First-principles data

Q: What does r²SCAN with HSE06 band edges give for antisite Al on the C sublattice in orthorhombic Al4CO4 [Cmc21, No. 36] (in the growth that favours it most) (remark: further charges may be stable)?
A: The defect formation energy of the +2 charge state for EF at the valence band edge is 1.26 eV, the defect formation energy of the +1 charge state for EF at the valence band edge is 3.37 eV, the defect formation energy of the 0 charge state for EF at the valence band edge is 7.02 eV and the defect formation energy of the -1 charge state for EF at the valence band edge is 10.40 eV.